crystal; symmetry; system; theory; remark; result
Mo2C; Pbcn; K migration by the vacancy mechanism, on Mo's site, paired with a vacancy of Mo, axes a < c < b; optB86b-vdW on r²SCAN geometries; "not checked against measurements; activation energies built on it missed their lab check"; "activation energy for migration in the [20-1] direction 4.59 eV; upper bound on the 3D migration barrier 4.69 eV; highest transition-state energy among the impurity hops, referenced to the ground-state impurity–vacancy complex 3.70 eV"
TiAlN2; I41/amd, tetragonal; migration of the In interstitial, atomically ordered alloy; PBEsol on r²SCAN geometries; not checked against measurements; "migration energy for three-dimensional diffusion 2.87 eV; highest saddle-point energy along the In diffusion path relative to bulk In 15.33 eV"
Ti2N; P42/mnm; Bi migration by the vacancy mechanism, on Ti's site, paired with a vacancy of Ti; RPBE on r²SCAN geometries; "not checked against measurements; activation energies built on it missed their lab check"; "activation energy for migration in the [001] direction 2.91 eV; upper bound on the 3D migration barrier 3.29 eV; highest transition-state energy among the impurity hops, referenced to the ground-state impurity–vacancy complex 2.91 eV"
TiB2; P6/mmm; Fe migration by the interstitial mechanism; optB86b-vdW on r²SCAN geometries; not checked against measurements; "migration energy in the (001) plane 0.19 eV; migration energy for three-dimensional diffusion 2.05 eV"
Ta2AlC; P63/mmc; In migration by the vacancy mechanism, on Al's site, paired with a vacancy of Al; DFT-r2SCAN; "not checked against measurements; activation energies built on it missed their lab check"; "migration energy in the (001) plane 0.67 eV; highest transition-state energy among the impurity hops, referenced to the ground-state impurity–vacancy complex 0.55 eV"
nickel disilicide; Fm-3m, cubic; vacancy-mediated Co diffusion, starting from Co_Si + V_Si, lowest-energy pair with Co moved to the Ni site; optB86b-vdW on r²SCAN geometries; "not checked against measurements; an upper bound; activation energies built on it missed their lab check"; "migration energy for three-dimensional diffusion 2.09 eV; highest transition-state energy among the impurity hops, referenced to the ground-state impurity–vacancy complex 1.36 eV"
diffusion of the interstitial H in bulk Pnma NiSi; -; -; rev-vdW-DF2; the same calculation in r2SCAN missed its lab check; activation energy for migration 0.25 eV
ruthenium monosilicide; Pm-3m, cubic; migration of the W interstitial; RPBE on r²SCAN geometries; not checked against measurements; "migration energy for three-dimensional diffusion 1.33 eV; highest saddle-point energy along the W diffusion path relative to bulk W 8.92 eV; energy cost of the true interstitial over the most stable form, where it replaces a host atom on its site 0.89 eV; migration barrier for purely interstitial diffusion, without occupying a host lattice site 0.46 eV"
adatom of molybdenum on the C11b MoSi2(112) surface with silicon as the topmost layer; -; outermost atoms shifted to the lowest-energy configuration found without enlarging the as-cut cell; DFT-r2SCAN; "this method missed its lab check on pure metals' adatoms; a lower path may exist; may depend on the cell's size; uses lower magnetic states in which it wasn't relaxed; this form of the face wouldn't be stable in equilibrium"; "migration energy barrier in the [11-1] direction 1.56 eV; migration energy barrier transverse to [11-1] 1.66 eV; barrier height for diffusion across [11-1] (lowest metastable state on the path taken as zero) 0.83 eV"
NbAl3; I4/mmm; Ru migration by the vacancy mechanism, starting from Ru on Al's site and a vacancy of Al, whose lowest pair has Ru moved to Nb's site; RPBE on r²SCAN geometries; "not checked against measurements; a lower resting form in this method isn't counted; activation energies built on it missed their lab check"; "migration energy in the (001) plane 0.97 eV; upper bound on the 3D migration barrier 1.47 eV; highest transition-state energy among the impurity hops, referenced to the ground-state impurity–vacancy complex 0.97 eV"
trimolybdenum silicide; Pm-3n, cubic; migration of the vanadium interstitial; RPBE on r²SCAN geometries; not checked against measurements; "migration energy for three-dimensional diffusion 0.70 eV; highest saddle-point energy along the V diffusion path relative to bulk V 6.62 eV"
TiC; Fm-3m; Be migration by the vacancy mechanism, on Ti's site, paired with a vacancy of Ti; optB86b-vdW on r²SCAN geometries; "not checked against measurements; a lower path may be missing; may be too low, as another hop didn't converge; activation energies built on it missed their lab check"; "migration energy for three-dimensional diffusion 4.70 eV; highest transition-state energy among the impurity hops, referenced to the ground-state impurity–vacancy complex 2.92 eV"
vanadium(III) nitride; P-6m2, hexagonal; vacancy-mediated Hf diffusion, occupying the V lattice site, associated with a missing V atom; optB86b-vdW on r²SCAN geometries; "not checked against measurements; a structure wasn't relaxed in its final electronic state; activation energies built on it missed their lab check"; "migration energy in the (001) plane 2.81 eV; upper bound on the 3D migration barrier 3.02 eV; highest transition-state energy among the impurity hops, referenced to the ground-state impurity–vacancy complex 2.14 eV"
TiTaN2; I41/amd; Au migration by the interstitial mechanism, an ordered alloy; PBEsol on r²SCAN geometries; not checked against measurements; "activation energy for migration in the [100] direction 2.15 eV; migration energy for three-dimensional diffusion 2.26 eV; highest saddle-point energy along the Au diffusion path relative to bulk Au 12.81 eV; energy cost of the true interstitial over the most stable form, where it replaces a host atom on its site 1.27 eV; migration barrier for purely interstitial diffusion, without occupying a host lattice site 1.02 eV"
titanium(III) nitride; Fm-3m, cubic; vacancy-mediated Os diffusion, replacing nitrogen, with a nitrogen-site vacancy as its partner; optB86b-vdW on r²SCAN geometries; "not checked against measurements; activation energies built on it missed their lab check"; "migration energy for three-dimensional diffusion 2.54 eV; highest transition-state energy among the impurity hops, referenced to the ground-state impurity–vacancy complex 0.61 eV"
divanadium nitride; P-31m, trigonal; vacancy-mediated Ta diffusion, occupying the V lattice site, associated with a missing V atom; RPBE on r²SCAN geometries; "not checked against measurements; activation energies built on it missed their lab check"; "migration energy in the (001) plane 2.67 eV; upper bound on the 3D migration barrier 2.84 eV; highest transition-state energy among the impurity hops, referenced to the ground-state impurity–vacancy complex 2.67 eV"
C-type yttrium sesquioxide; -; migration of the Ni interstitial, path: the lowest for long-range travel, charge 0; DFT-r2SCAN; not checked against measurements; "migration energy barrier 1.57 eV; migration volume (positive if pressure raises the barrier) -4.1 Å3; dE_m/dε for in-plane biaxial strain, (001) plane (ε > 0 in tension, min. over orientations) -3 meV/%; dE_m/dε for in-plane biaxial strain, (001) plane (ε > 0 in tension, max. over orientations) 67 meV/%; lower limit over orientations of the slope of hopping barrier versus tensile strain, uniaxial loading along [110] -24 meV/%; maximum strain derivative of the migration barrier over orientations, uniaxial stress along [110] (tensile strain positive) 64 meV/%"
diffusion of the pair of substitutional Zn and a vacancy on Ni sites in bulk CsCl-type NiAl; -; -; DFT-r2SCAN; not checked against measurements; activation energy for migration 2.83 eV
diffusion of the pair of substitutional Ni and a vacancy on Al sites in bulk CsCl-type IrAl; -; -; DFT-PBEsol; not checked against measurements; activation energy for migration 3.02 eV
tungsten hemicarbide; P-31m, trigonal; migration of the Zn interstitial; DFT-r2SCAN; not checked against measurements; "migration energy in the (001) plane 1.61 eV; migration energy for three-dimensional diffusion 2.81 eV; highest saddle-point energy along the Zn diffusion path relative to bulk Zn 5.86 eV"
molybdenum monocarbide; P-6m2, hexagonal; vacancy-mediated Pd diffusion, replacing molybdenum, with a molybdenum-site vacancy as its partner; RPBE on r²SCAN geometries; "not checked against measurements; activation energies built on it missed their lab check"; "migration energy in the (001) plane 3.15 eV; upper bound on the 3D migration barrier 3.42 eV; highest transition-state energy among the impurity hops, referenced to the ground-state impurity–vacancy complex 2.83 eV"
diffusion of the pair of substitutional Ni and a vacancy on Si sites along the (114)[1-10] symmetric tilt grain boundary in C11b WSi2; -; -; RPBE; not checked against measurements; "energy barrier to migration along [1-10] 1.74 eV; energy barrier to migration along [22-1] 3.99 eV; minimum migration barrier over directions, relative to the bulk value 1.26 eV"
dinickel silicide; Pnma, orthorhombic; migration of the Ru interstitial, cell setting with b < a < c; PBEsol on r²SCAN geometries; not checked against measurements; "activation energy for migration in the [010] direction 1.93 eV; highest saddle-point energy along the Ru diffusion path relative to bulk Ru 5.18 eV"
zirconium boride; P6/mmm, hexagonal; vacancy-mediated Ir diffusion, replacing zirconium, with a zirconium-site vacancy as its partner; RPBE on r²SCAN geometries; "not checked against measurements; activation energies built on it missed their lab check"; "migration energy in the (001) plane 4.64 eV; upper bound on the 3D migration barrier 6.78 eV; highest transition-state energy among the impurity hops, referenced to the ground-state impurity–vacancy complex 2.68 eV"
diffusion of the pair of substitutional S and a vacancy on Co sites along the Σ5 (310)[001] symmetric tilt grain boundary in fluorite CoSi2; -; -; RPBE; "not checked against measurements; the defect's lowest form includes an antisite, and might come apart; a path might leave an antisite behind; a lower path may exist"; energy barrier to migration along [1-30] 3.81 eV
diffusion of the N self-interstitial along the Σ7 (21-30) twin boundary in WC-type TaN; -; -; DFT-PBEsol; not checked against measurements; "energy barrier to migration along [0001] 1.34 eV; energy barrier to migration along [4-510] 3.47 eV; minimum migration barrier over directions, relative to the bulk value -0.88 eV; migration barrier in the easiest direction minus the bulk's, plus the segregation energy -6.63 eV"
diffusion of the pair of substitutional Mo and a vacancy on Ti sites along the (131) twin boundary in C54 TiSi2; -; taking a as the shortest and c as the longest cell axis; DFT-PBEsol; "not checked against measurements; a path might leave an antisite behind; may depend on the cell's width; a lower path may exist"; "migration barrier in the plane, perpendicular to [10-1] 4.97 eV; minimum migration barrier over directions, relative to the bulk value -0.55 eV; migration barrier in the easiest direction minus the bulk's, plus the segregation energy -1.60 eV"
Nb4N3; I4/mmm, tetragonal; vacancy-mediated Zr diffusion, replacing niobium, with a niobium-site vacancy as its partner; optB86b-vdW on r²SCAN geometries; "not checked against measurements; activation energies built on it missed their lab check"; "migration energy in the (001) plane 3.86 eV; upper bound on the 3D migration barrier 4.43 eV; highest transition-state energy among the impurity hops, referenced to the ground-state impurity–vacancy complex 2.87 eV"
IrO2; P42/mnm; Zn migration by the interstitial mechanism; PBEsol on r²SCAN geometries; "not checked against measurements; a structure wasn't relaxed in its final electronic state"; "activation energy for migration in the [001] direction 0.16 eV; migration energy for three-dimensional diffusion 2.25 eV; highest saddle-point energy along the Zn diffusion path relative to bulk Zn 2.48 eV"
dipalladium silicide; P-62m, hexagonal; migration of the Fe interstitial; PBEsol on r²SCAN geometries; "not checked against measurements; the whole cell distorts, so it may depend on the cell's size"; "migration energy for three-dimensional diffusion 2.31 eV; highest saddle-point energy along the Fe diffusion path relative to bulk Fe 3.44 eV"
rutile tin(IV) oxide; P42/mnm, tetragonal; migration of the N interstitial, path: the lowest for long-range travel along one line, charge +1; DFT-PBEsol; "a change of spin could lower the barrier; not checked against measurements"; migration energy barrier 1.32 eV
diffusion of the pair of substitutional Cu and a vacancy on Al sites along the Σ5 (310)[001] symmetric tilt grain boundary in L12 Al3Sc; -; -; RPBE; not checked against measurements; "energy barrier to migration along [001] 1.12 eV; energy barrier to migration along [1-30] 2.01 eV; minimum migration barrier over directions, relative to the bulk value 0.12 eV; migration barrier in the easiest direction minus the bulk's, plus the segregation energy -1.34 eV"